Crystal & Case & Theory & Shortest Ge–Ge bond length [Å] & Maximum bond distance r$_{max}$(Ge–Ge) [Å] & Length of the Ge-S bond to the adsorbed species [Å] \\
\hline
p(2×2) asymmetric-dimer reconstruction of clean Ge(100) & surface Ge atom (bonded to 3 Ge, and to S of the adsorbate; 0.7 Å below the adsorbate-free surface's top heavy atom) beside intact adsorbed H2S, θ = 0.78 nm⁻² & r2SCAN+rVV10 & 2.46 & 2.58 & 2.54 \\